r²SCAN gives C_Si + F near the 4H-SiC/SiO$_2$ interface (polar faces) (distance from interface 1 5.8 Å, within 4H-SiC, (0001) Si-face in contact with SiO$_2$) (remark: one site in one model; shallow levels aren't counted; includes a wider rearrangement of the stack) a stable charge state in the p-type limit (E$_F$ at the top of the 4H-SiC valence band) of 3 e and a q at E$_F$ = E$_{CBM}$ (4H-SiC) of -1 e.